We ran GGA-PBEsol on PNS (space group P3_2) and found that its energy of formation is -0.12 eV per atom.